First-principles data

rev-vdW-DF2 gives CH3 adlayer on the Si-terminated CoSi2 (111) facet (surface cell area 1.12 nm²) (remark: not checked against measurements; lies above a mixture of thinner and denser layers in rev-vdW-DF2) a coverage-averaged adsorption energy at 3.6/nm², per adsorbate, negative when stable of -2.36 eV.
optB88-vdW//rev-vdW-DF2 predicts that an adlayer of dmbd on Ru(10-11) (0.93 nm² cell, dmbd: 2,3-dimethylbutadiene) (remark: not checked against measurements; a forced packing, past saturation) has a coverage-averaged adsorption energy at 4.3/nm², per adsorbate, negative when stable of -0.80 eV.
optB88-vdW//rev-vdW-DF2 predicts that NO adlayer on the Al-terminated Al3Ti (110) facet (surface cell area 1.4 nm²) (remark: not checked against measurements; the surface itself rearranges) has a coverage-averaged adsorption energy at 4.3/nm², per adsorbate, negative when stable of -3.03 eV.
r2SCAN+rVV10//rev-vdW-DF2 predicts that NO adlayer on the Si-terminated NbSi2 (10-12) facet (surface cell area 1.53 nm²) (remark: not checked against measurements; the surface itself rearranges; at best metastable in rev-vdW-DF2; lies above a mixture of thinner and denser layers in rev-vdW-DF2; may be too high, as it was run without spin) has a coverage-averaged adsorption energy at 9.1/nm², per adsorbate, negative when stable of -2.17 eV.
optB88-vdW//rev-vdW-DF2 predicts that AlF adsorbed on Rh(111) (surface cell area 1.01 nm²) (remark: not checked against measurements) has a coverage-averaged adsorption energy at 1.0/nm², per adsorbate, negative when stable of -3.12 eV, a coverage-averaged adsorption energy at 7.9/nm², per adsorbate, negative when stable of -3.52 eV, a coverage-averaged adsorption energy at 8.9/nm², per adsorbate, negative when stable of -3.45 eV, a coverage-averaged adsorption energy at 11.9/nm², per adsorbate, negative when stable of -3.34 eV, a coverage-averaged adsorption energy at 13.9/nm², per adsorbate, negative when stable of -3.08 eV and a coverage-averaged adsorption energy at 14.9/nm², per adsorbate, negative when stable of -2.90 eV.
rev-vdW-DF2 gives Si-terminated PtSi(011) bearing a CO adlayer (axes b < a < c) (surface cell area 1.58 nm²) (remark: not checked against measurements; the surface itself rearranges; at best metastable in rev-vdW-DF2) a coverage-averaged adsorption energy at 7.6/nm², per adsorbate, negative when stable of -0.59 eV and a coverage-averaged adsorption energy at 10.8/nm², per adsorbate, negative when stable of -0.36 eV.
rev-vdW-DF2 predicts that the NO adsorbate layer on the mixed Mo–Si termination of tetragonal MoSi2(110) (surface cell area 1.25 nm²) (remark: not checked against measurements; at best metastable in rev-vdW-DF2; lies above a mixture of thinner and denser layers in rev-vdW-DF2) has a coverage-averaged adsorption energy at 11.2/nm², per adsorbate, negative when stable of -1.84 eV.
optB88-vdW//rev-vdW-DF2 predicts that an adlayer of CH3 on Al/Rh-terminated RhAl(110) (1.01 nm² cell) (remark: not checked against measurements) has a coverage-averaged adsorption energy at 1.0/nm², per adsorbate, negative when stable of -1.83 eV, a coverage-averaged adsorption energy at 3.0/nm², per adsorbate, negative when stable of -1.82 eV, a coverage-averaged adsorption energy at 4.9/nm², per adsorbate, negative when stable of -1.81 eV, a coverage-averaged adsorption energy at 5.9/nm², per adsorbate, negative when stable of -1.81 eV, a coverage-averaged adsorption energy at 7.9/nm², per adsorbate, negative when stable of -1.76 eV and a coverage-averaged adsorption energy at 8.9/nm², per adsorbate, negative when stable of -1.65 eV.
optB88-vdW//rev-vdW-DF2 gives CH3-covered Co/Si-terminated CoSi(100) (surface cell area 1.17 nm²) (remark: not checked against measurements; the surface itself rearranges; at best metastable in rev-vdW-DF2) a coverage-averaged adsorption energy at 13.7/nm², per adsorbate, negative when stable of -1.03 eV.
r2SCAN+rVV10//rev-vdW-DF2 predicts that NO-covered Si/Ti-terminated C54-TiSi2(131) (a < b < c setting) (surface cell area 1.11 nm²) (remark: not checked against measurements; the surface itself rearranges; at best metastable in rev-vdW-DF2) has a coverage-averaged adsorption energy at 7.2/nm², per adsorbate, negative when stable of -2.79 eV and a coverage-averaged adsorption energy at 8.1/nm², per adsorbate, negative when stable of -2.68 eV.
optB88-vdW//rev-vdW-DF2 gives CH3 adsorbed on Ir(111) (surface cell area 1.03 nm²) (remark: a forced packing, past saturation) a coverage-averaged adsorption energy at 11.6/nm², per adsorbate, negative when stable of -1.48 eV.
RPBE//rev-vdW-DF2 gives Pt(111) with a 1,5-cyclooctadiene adlayer (1.29 nm² cell, cod: 1,5-cyclooctadiene) (remark: not checked against measurements; a forced packing, past saturation) a coverage-averaged adsorption energy at 3.9/nm², per adsorbate, negative when stable of 1.07 eV and a coverage-averaged adsorption energy at 4.7/nm², per adsorbate, negative when stable of 2.93 eV.
RPBE//rev-vdW-DF2 gives a layer of ethylbenzene adsorbed on the Mo(111) surface (1.2 nm² cell, PhEt: ethylbenzene) (remark: not checked against measurements) a coverage-averaged adsorption energy at 0.8/nm², per adsorbate, negative when stable of -0.23 eV, a coverage-averaged adsorption energy at 1.7/nm², per adsorbate, negative when stable of 0.05 eV, a coverage-averaged adsorption energy at 2.5/nm², per adsorbate, negative when stable of 0.17 eV and a coverage-averaged adsorption energy at 3.3/nm², per adsorbate, negative when stable of 0.60 eV.
r2SCAN+rVV10//rev-vdW-DF2 predicts that an adlayer of NH3 on W(110) (1.14 nm² cell) has a coverage-averaged adsorption energy at 0.9/nm², per adsorbate, negative when stable of -1.33 eV, a coverage-averaged adsorption energy at 3.5/nm², per adsorbate, negative when stable of -1.16 eV, a coverage-averaged adsorption energy at 5.3/nm², per adsorbate, negative when stable of -0.97 eV and a coverage-averaged adsorption energy at 7.0/nm², per adsorbate, negative when stable of -0.83 eV.
r2SCAN+rVV10//rev-vdW-DF2 predicts that NH3/θ-CuAl2(001), Al-terminated surface (surface cell area 1.46 nm²) (remark: not checked against measurements) has a coverage-averaged adsorption energy at 0.7/nm², per adsorbate, negative when stable of -1.02 eV, a coverage-averaged adsorption energy at 2.7/nm², per adsorbate, negative when stable of -0.94 eV, a coverage-averaged adsorption energy at 4.1/nm², per adsorbate, negative when stable of -0.80 eV and a coverage-averaged adsorption energy at 5.5/nm², per adsorbate, negative when stable of -0.72 eV.
r2SCAN+rVV10//rev-vdW-DF2 gives an adlayer of NH3 on Si-terminated HfSi(210) (axes b < c < a) (1.07 nm² cell) (remark: not checked against measurements) a coverage-averaged adsorption energy at 6.5/nm², per adsorbate, negative when stable of -0.85 eV and a coverage-averaged adsorption energy at 7.5/nm², per adsorbate, negative when stable of -0.77 eV.
r2SCAN+rVV10//rev-vdW-DF2 predicts that an adlayer of C2H4 on silicon-terminated RhSi (011) of MnP prototype (lattice constants b < a < c) (surface cell area 1.58 nm²) (remark: not checked against measurements; lies above a mixture of thinner and denser layers in rev-vdW-DF2) has a coverage-averaged adsorption energy at 1.9/nm², per adsorbate, negative when stable of -1.15 eV, a coverage-averaged adsorption energy at 2.5/nm², per adsorbate, negative when stable of -1.09 eV and a coverage-averaged adsorption energy at 3.8/nm², per adsorbate, negative when stable of -1.09 eV.
optB88-vdW//rev-vdW-DF2 gives NO-covered Al/Ni-terminated NiAl(110) (surface cell area 0.94 nm²) (remark: not checked against measurements; at best metastable in rev-vdW-DF2) a coverage-averaged adsorption energy at 12.8/nm², per adsorbate, negative when stable of -1.52 eV.
RPBE//rev-vdW-DF2 gives the CO adlayer on the Mo/N-terminated β-Mo2N(001) surface (surface cell area 1.08 nm²) (remark: not checked against measurements) a coverage-averaged adsorption energy at 13.0/nm², per adsorbate, negative when stable of -0.63 eV.
rev-vdW-DF2 gives the PF3 adsorbate layer on the mixed Ni–Si termination of NiSi(010) (axis convention b < a < c) (surface cell area 1.16 nm²) (remark: not checked against measurements; the surface itself rearranges; at best metastable in rev-vdW-DF2; a forced packing, past saturation) a coverage-averaged adsorption energy at 6.9/nm², per adsorbate, negative when stable of -0.35 eV.
RPBE//rev-vdW-DF2 gives an adlayer of CH3 on Al/Co-terminated CoAl(110) (0.91 nm² cell) (remark: not checked against measurements) a coverage-averaged adsorption energy at 9.9/nm², per adsorbate, negative when stable of -1.05 eV and a coverage-averaged adsorption energy at 11.0/nm², per adsorbate, negative when stable of -0.85 eV.
rev-vdW-DF2 predicts that the CO* adlayer on TiSi(210) (Si termination, b < c < a) (surface cell area 0.97 nm²) (remark: not checked against measurements) has a coverage-averaged adsorption energy at 1.0/nm², per adsorbate, negative when stable of -1.41 eV, a coverage-averaged adsorption energy at 2.1/nm², per adsorbate, negative when stable of -1.43 eV, a coverage-averaged adsorption energy at 4.1/nm², per adsorbate, negative when stable of -1.36 eV, a coverage-averaged adsorption energy at 6.2/nm², per adsorbate, negative when stable of -1.33 eV, a coverage-averaged adsorption energy at 8.2/nm², per adsorbate, negative when stable of -1.31 eV and a coverage-averaged adsorption energy at 9.2/nm², per adsorbate, negative when stable of -1.24 eV.
rev-vdW-DF2 gives the CO-covered N-terminated ε-TaN(10-11) surface (surface cell area 1.12 nm²) (remark: not checked against measurements) a coverage-averaged adsorption energy at 0.9/nm², per adsorbate, negative when stable of -1.96 eV, a coverage-averaged adsorption energy at 3.6/nm², per adsorbate, negative when stable of -1.80 eV, a coverage-averaged adsorption energy at 5.4/nm², per adsorbate, negative when stable of -1.60 eV, a coverage-averaged adsorption energy at 7.1/nm², per adsorbate, negative when stable of -1.46 eV, a coverage-averaged adsorption energy at 8.9/nm², per adsorbate, negative when stable of -1.31 eV and a coverage-averaged adsorption energy at 10.7/nm², per adsorbate, negative when stable of -1.18 eV.
RPBE//rev-vdW-DF2 gives surface-bound CH3 on the Si-terminated (112) plane of tetragonal-phase WSi2 (surface cell area 1.24 nm²) (remark: not checked against measurements) a coverage-averaged adsorption energy at 0.8/nm², per adsorbate, negative when stable of -2.54 eV, a coverage-averaged adsorption energy at 3.2/nm², per adsorbate, negative when stable of -2.48 eV and a coverage-averaged adsorption energy at 4.8/nm², per adsorbate, negative when stable of -2.41 eV.